## InGaP2 (space group Pmn21)
PET-OMAD-S+D3(BJ) (machine-learned potential) results
volume: 22.0 Å³/atom

## RuVSi (space group F-43m)
DFT-LDA results
density of states within about 0.2 eV of the Fermi level: 1.469 states/eV per atom
mean Fermi velocity: 2.347 10⁵ m/s
shear modulus (Hill average): 33.00 GPa
Young's modulus (Hill average): 93.74 GPa
elastic constant C11: 237.6 GPa
elastic constant C12: 175.9 GPa

## ordered In<sub>0.5</sub>Ga<sub>0.5</sub>S<sub>0.5</sub>Se<sub>0.5</sub> (space group R3m)
PBE+D3(BJ) results
volume: 25.1 Å³/atom

## ScTaO4 (space group Pc), at 3 GPa
vdW-DF-C09 results
volume: 10.5 Å³/atom

## ruthenium tetroxide (space group C2/c), -1.6% uniaxial strain along [001]
rev-vdW-DF2 results
energy relative to the unstrained cell: 0.444 meV/atom
uniaxial stress, positive in tension: -0.347 GPa

## ZrGeO4 (space group C2/m)
GGA-PBEsol results
mean electron effective mass: 0.58 m_e

## Ni<sub>5</sub>Fe<sub>3</sub>Mn<sub>2</sub> (space group P2/m), +3% biaxial strain in the (001) plane
GGA-PBE results
longest distance from Ni to its first shell of neighbours: 2.701 Å
strain normal to the (001) plane: -2.576 %

## GaMo<sub>2</sub> (space group P6<sub>3</sub>/mmc)
revPBE results
formation energy: 0.10 eV/atom